Simulation summary

Q: What does PET-MAD-S 1.6 (machine-learned potential) give for a Si-on-As substitution (next to 1 Ca, 3 Y and 2 Zr) in monoclinic CaY2ZrAs4 (#10) (1/16 substitution)?
A: The substitution energy is 2.23 eV.